First-principles data

When PbTiO3 perovskite (unstressed P4mm cell, pseudocubic setting a ≤ b ≤ c, monodomain, constant strain, 0 K) is calculated with r2SCAN+rVV10 with PBEsol's Born charges and ε∞ (remark: this method missed its lab check; functionals give different forms of the perovskite cell; the cell is polar, so this may be a frozen ferroelectric's response), the permittivity between fields of ±1 MV/cm (along b) is 89.8, the polarization induced by 1 MV/cm (along b) is 7.87 μC/cm² and the energy density stored at 1 MV/cm (along b) is 3.89 J/cm³.
We ran PBEsol on TiO2 crystallized in the anatase phase (epitaxial (001) film at -3% misfit strain, I41/amd symmetry, undistorted anatase axes with a ≤ b, single-domain state at 0 K, strain held fixed) (remark: the same calculation in r2SCAN+rVV10 missed its lab check) and found that its permittivity between fields of ±1 MV/cm (normal to the film) is 28.2, its polarization induced by 1 MV/cm (normal to the film) is 2.41 μC/cm² and its energy density stored at 1 MV/cm (normal to the film) is 1.21 J/cm³.
When Al/Ta-substituted SrHfO3 in the perovskite structure (1 Hf-site Al and 1 Hf-site Ta per 8 f.u.) (lowest arrangement found, stress-free, space group P-1, pseudocubic axes a ≤ b ≤ c, single domain at 0 K and fixed strain) is calculated with LDA (remark: not checked against measurements), the permittivity between fields of ±1 MV/cm (along c) is 37.9, the polarization induced by 1 MV/cm (along c) is 3.27 μC/cm² and the energy density stored at 1 MV/cm (along c) is 1.63 J/cm³.
When La/Li-substituted SrTiO3 in the perovskite structure (1 Sr-site La and 1 Sr-site Li per 4 f.u.) (lowest-energy ordering found, stress-free Cm structure, pseudocubic setting with a ≤ b ≤ c, clamped single-domain response at 0 K) is calculated with r2SCAN+rVV10 with PBEsol's Born charges and ε∞ (remark: this method missed its lab check; the cell is polar, so this may be a frozen ferroelectric's response; omits the quantum motion that keeps real SrTiO3 non-polar), the permittivity between fields of ±1 MV/cm (along a) is 77.7, the polarization induced by 1 MV/cm (along a) is 6.79 μC/cm² and the energy density stored at 1 MV/cm (along a) is 3.33 J/cm³.
When SrZrO3 perovskite ((110)-oriented film under 0% biaxial strain, space group P-1, pseudocubic axes with a ≤ b, single domain, 0 K, constant strain) is calculated with LDA (remark: not checked against measurements), the permittivity between fields of ±1 MV/cm (normal to the film) is 33.8, the polarization induced by 1 MV/cm (normal to the film) is 2.91 μC/cm² and the energy density stored at 1 MV/cm (normal to the film) is 1.46 J/cm³.
We ran PBEsol on rutile-type TiO2 with 4 substitutional Al on the Ti sublattice and 2 vacancies on the O sublattice per 12-formula-unit cell (one quasi-random cell, stress-free, space group Pm, the ideal rutile cell's axes a ≤ b, single domain at 0 K and fixed strain) (remark: the same calculation in r2SCAN+rVV10 missed its lab check; undoped rutile TiO2 comes out much too soft) and found that its permittivity between fields of ±1 MV/cm (along b) is 43.0, its polarization induced by 1 MV/cm (along b, in the stiffer sense) is 3.65 μC/cm², its energy density stored at 1 MV/cm (along b, in the stiffer sense) is 1.77 J/cm³, its polarization induced by 1 MV/cm (along b, in the softer sense) is 3.78 μC/cm² and its energy density stored at 1 MV/cm (along b, in the softer sense) is 1.85 J/cm³.
We ran PBEsol on perovskite SrHfO3 with 1 Al for Hf and 1 F for O in 8 formula units (lowest arrangement found, stress-free, space group P1, pseudocubic axes a ≤ b ≤ c, single domain at 0 K and fixed strain) (remark: not checked against measurements) and found that its permittivity between fields of ±1 MV/cm (along c) is 32.2, its polarization induced by 1 MV/cm (along c, in the stiffer sense) is 2.76 μC/cm², its energy density stored at 1 MV/cm (along c, in the stiffer sense) is 1.38 J/cm³, its polarization induced by 1 MV/cm (along c, in the softer sense) is 2.77 μC/cm² and its energy density stored at 1 MV/cm (along c, in the softer sense) is 1.38 J/cm³.
When rutile TiO2 with 2 Al for Ti and 1 O vacancy in 16 formula units (lowest arrangement found, (110) film clamped to the lattice of IrO2, space group Cm, the ideal rutile cell's axes a ≤ b, single domain at 0 K and fixed strain) is calculated with PBEsol (remark: the same calculation in r2SCAN+rVV10 missed its lab check; the rutile cell can't hold a distortion that may lower it; for one orientation of the dopants; the cell is polar, so this may be a frozen ferroelectric's response; undoped rutile TiO2 comes out much too soft), the permittivity between fields of ±1 MV/cm (normal to the film) is 48.7, the polarization induced by 1 MV/cm (normal to the film, in the stiffer sense) is 4.18 μC/cm² and the energy density stored at 1 MV/cm (normal to the film, in the stiffer sense) is 2.06 J/cm³.
We ran PBEsol on a perovskite-type SrTiO3/SrSnO3 superlattice with (111) interfaces (1/1 cation-layer stacking, stress-free P21/c structure, apc ≤ bpc ≤ cpc, monodomain, fixed strain, T = 0 K) (remark: the same calculation in r2SCAN+rVV10 missed its lab check; omits the quantum motion that keeps real SrTiO3 non-polar) and found that its permittivity between fields of ±1 MV/cm (normal to the layers) is 29.5, its polarization induced by 1 MV/cm (normal to the layers) is 2.52 μC/cm² and its energy density stored at 1 MV/cm (normal to the layers) is 1.26 J/cm³.
When a rutile TiO2 supercell (8 formula units) with 1 Ge substituting for Ti ((001) epilayer, in-plane biaxial strain +2%, space group C2/m, rutile prototype axes a ≤ b, monodomain, strain clamped, T = 0 K) is calculated with LDA (remark: the same calculation in r2SCAN+rVV10 missed its lab check; functionals disagree on whether it's polar; undoped rutile TiO2 comes out much too soft), the permittivity between fields of ±1 MV/cm (normal to the film) is 167, the polarization induced by 1 MV/cm (normal to the film) is 14.69 μC/cm² and the energy density stored at 1 MV/cm (normal to the film) is 6.63 J/cm³.
We ran r2SCAN+rVV10 with PBEsol's Born charges and ε∞ on a NaCl-type MgO–BeO superlattice with (110) orientation (3 and 1 cation planes in turn, stress-free, space group Pm, pseudocubic axes a ≤ b, single domain at 0 K and fixed strain) (remark: not checked against measurements; r2SCAN+rVV10 misses the rise in permittivity seen in real (Be,Mg)O films) and found that its permittivity between fields of ±1 MV/cm (normal to the layers) is 8.09, its polarization induced by 1 MV/cm (normal to the layers) is 0.63 μC/cm² and its energy density stored at 1 MV/cm (normal to the layers) is 0.31 J/cm³.
When a perovskite cell of 4 SrTiO3 units with 1 of its strontium atoms replaced by barium ((111) film at +2% biaxial strain, space group Pm, pseudocubic axes a ≤ b ≤ c, single domain at 0 K and fixed strain) is calculated with LDA (remark: the same calculation in r2SCAN+rVV10 missed its lab check; for one orientation of the dopants; seems to include a switch that may be irreversible; the cell is polar, so this may be a frozen ferroelectric's response; its symmetry isn't settled; omits the quantum motion that keeps real SrTiO3 non-polar), the permittivity between fields of ±1 MV/cm (normal to the film) is 267, the polarization induced by 1 MV/cm (normal to the film, in the stiffer sense) is 8.63 μC/cm² and the energy density stored at 1 MV/cm (normal to the film, in the stiffer sense) is 4.44 J/cm³.
We ran r2SCAN+rVV10 with PBEsol's Born charges and ε∞ on a rutile TiO2 supercell (8 formula units) containing 1 oxygen vacancy and 1 Mg substituting for Ti (lowest-energy arrangement considered, +2% biaxial epitaxial strain, (001) film, space group Cm, ideal rutile axes ordered a ≤ b, single-domain state at 0 K with strain held fixed) (remark: this method missed its lab check; functionals disagree on whether it's polar; the cell is polar, so this may be a frozen ferroelectric's response; undoped rutile TiO2 comes out much too soft) and found that its permittivity between fields of ±1 MV/cm (normal to the film) is 109, its polarization induced by 1 MV/cm (normal to the film, in the stiffer sense) is 8.18 μC/cm² and its energy density stored at 1 MV/cm (normal to the film, in the stiffer sense) is 3.82 J/cm³.
When a rutile TiO2 supercell (8 formula units) with 1 Zr substituting for Ti (coherent (101) epilayer on SnO2 substrate, SG P1, ideal rutile crystal axes, single domain, 0 K, const. strain) is calculated with PBEsol (remark: the same calculation in r2SCAN+rVV10 missed its lab check; for one orientation of the dopants; the cell is polar, so this may be a frozen ferroelectric's response; undoped rutile TiO2 comes out much too soft), the permittivity between fields of ±1 MV/cm (normal to the film) is 126, the polarization induced by 1 MV/cm (normal to the film, in the stiffer sense) is 10.88 μC/cm² and the energy density stored at 1 MV/cm (normal to the film, in the stiffer sense) is 5.38 J/cm³.
When anatase-phase TiO2 in which 1 Al and 1 P replace Ti atoms in a cell of 16 formula units (space group P1, lowest-energy configuration sampled, fully relaxed at zero pressure, a ≤ b in the parent anatase frame, single domain, strain held fixed, 0 K) is calculated with PBEsol (remark: the same calculation in r2SCAN+rVV10 missed its lab check; the cell is polar, so this may be a frozen ferroelectric's response), the permittivity between fields of ±1 MV/cm (along b) is 46.8, the polarization induced by 1 MV/cm (along b, in the stiffer sense) is 4.03 μC/cm², the energy density stored at 1 MV/cm (along b, in the stiffer sense) is 2.00 J/cm³, the polarization induced by 1 MV/cm (along b, in the softer sense) is 4.09 μC/cm² and the energy density stored at 1 MV/cm (along b, in the softer sense) is 2.04 J/cm³.
We ran LDA on TiO2 in the rutile structure with La on 2 of the Ti sites and H on 2 of the interstitial sites in 8 formula units (lowest arrangement found, stress-free, space group P-1, the ideal rutile cell's axes a ≤ b, single domain at 0 K and fixed strain) (remark: the same calculation in r2SCAN+rVV10 missed its lab check; the rutile cell is probably only metastable; the rutile cell is partly reconstructed; functionals disagree on whether it's polar; undoped rutile TiO2 comes out much too soft) and found that its permittivity between fields of ±1 MV/cm (along c) is 69.2, its polarization induced by 1 MV/cm (along c) is 6.04 μC/cm² and its energy density stored at 1 MV/cm (along c) is 2.96 J/cm³.
When Sr3Ti2O7 in the Ruddlesden-Popper structure with 2 substitutional Zr on the Ti sublattice per 2-formula-unit cell (lowest arrangement found, stress-free, space group P21, the ideal Ruddlesden-Popper cell's axes a ≤ b, single domain at 0 K and fixed strain) is calculated with PBEsol (remark: the same calculation in r2SCAN+rVV10 missed its lab check; functionals disagree on whether it's polar), the permittivity between fields of ±1 MV/cm (along b) is 75.3, the polarization induced by 1 MV/cm (along b, in the stiffer sense) is 5.92 μC/cm², the energy density stored at 1 MV/cm (along b, in the stiffer sense) is 2.87 J/cm³, the polarization induced by 1 MV/cm (along b, in the softer sense) is 7.24 μC/cm² and the energy density stored at 1 MV/cm (along b, in the softer sense) is 2.95 J/cm³.
When a rock-salt MgO supercell with 2 of its 16 Mg atoms replaced by Ca (one quasi-random cell, stress-free, space group Fmmm, pseudocubic axes a ≤ b ≤ c, single domain at 0 K and fixed strain) is calculated with LDA (remark: not checked against measurements; r2SCAN+rVV10 misses the rise in permittivity seen in real (Be,Mg)O films), the permittivity between fields of ±1 MV/cm (along c) is 11.4, the polarization induced by 1 MV/cm (along c) is 0.92 μC/cm² and the energy density stored at 1 MV/cm (along c) is 0.46 J/cm³.
When BaTiO3 (perovskite, 8 f.u.) with Ti-for-Ba substitution (×1) and Ba vacancy (×1) (most stable configuration found, fully relaxed, Pm symmetry, pseudocubic a ≤ b ≤ c, clamped single-domain values at 0 K) is calculated with r2SCAN+rVV10 with PBEsol's Born charges and ε∞ (remark: this method missed its lab check; the cell is polar, so this may be a frozen ferroelectric's response), the permittivity between fields of ±1 MV/cm (along a) is 59.7, the polarization induced by 1 MV/cm (along a) is 5.20 μC/cm² and the energy density stored at 1 MV/cm (along a) is 2.04 J/cm³.
We ran PBEsol on a rutile TiO2 supercell (8 formula units) containing 1 oxygen vacancy and 2 La substituting for Ti (pseudomorphic (110) film on SnO2, lowest-energy arrangement identified, space group P1, parent rutile axes, a ≤ b, single-domain constant-strain response at 0 K) (remark: the same calculation in r2SCAN+rVV10 missed its lab check; the rutile cell is probably only metastable; the rutile cell is partly reconstructed; functionals disagree on how polar it is; for one orientation of the dopants; undoped rutile TiO2 comes out much too soft) and found that its permittivity between fields of ±1 MV/cm (normal to the film) is 15.2, its polarization induced by 1 MV/cm (normal to the film, in the stiffer sense) is 1.24 μC/cm² and its energy density stored at 1 MV/cm (normal to the film, in the stiffer sense) is 0.62 J/cm³.
When anatase-phase TiO2 in which 1 Bi and 1 Ta replace Ti atoms in a cell of 8 formula units (space group P1, lowest-energy configuration sampled, fully relaxed at zero pressure, a ≤ b in the parent anatase frame, single domain, strain held fixed, 0 K) is calculated with r2SCAN+rVV10 with PBEsol's Born charges and ε∞ (remark: this method missed its lab check; the cell is polar, so this may be a frozen ferroelectric's response), the permittivity between fields of ±1 MV/cm (along a) is 49.2, the polarization induced by 1 MV/cm (along a, in the stiffer sense) is 4.24 μC/cm², the energy density stored at 1 MV/cm (along a, in the stiffer sense) is 2.10 J/cm³, the polarization induced by 1 MV/cm (along a, in the softer sense) is 4.29 μC/cm² and the energy density stored at 1 MV/cm (along a, in the softer sense) is 2.15 J/cm³.
When anatase TiO2 with 1 Ti replaced by Si in a supercell of 8 formula units (epitaxial (001) film at 0% misfit strain, P-42m symmetry, undistorted anatase axes with a ≤ b, single-domain state at 0 K, strain held fixed) is calculated with PBEsol (remark: the same calculation in r2SCAN+rVV10 missed its lab check), the permittivity between fields of ±1 MV/cm (normal to the film) is 25.2, the polarization induced by 1 MV/cm (normal to the film) is 2.14 μC/cm² and the energy density stored at 1 MV/cm (normal to the film) is 1.06 J/cm³.
We ran PBEsol on anatase TiO2 ((001) film clamped to the lattice of LaNiO3, space group I41/amd, the ideal anatase cell's axes a ≤ b, single domain at 0 K and fixed strain) (remark: the same calculation in r2SCAN+rVV10 missed its lab check) and found that its permittivity between fields of ±1 MV/cm (normal to the film) is 29.3, its polarization induced by 1 MV/cm (normal to the film) is 2.50 μC/cm² and its energy density stored at 1 MV/cm (normal to the film) is 1.23 J/cm³.
We ran r2SCAN+rVV10 with PBEsol's Born charges and ε∞ on SrTiO3 perovskite ((001)-oriented film under -2% biaxial strain, space group I4cm, pseudocubic axes with a ≤ b, single domain, 0 K, constant strain) (remark: this method missed its lab check; the cell is polar, so this may be a frozen ferroelectric's response; omits the quantum motion that keeps real SrTiO3 non-polar) and found that its permittivity between fields of ±1 MV/cm (normal to the film) is 63.7, its polarization induced by 1 MV/cm (normal to the film, in the stiffer sense) is 4.32 μC/cm² and its energy density stored at 1 MV/cm (normal to the film, in the stiffer sense) is 2.06 J/cm³.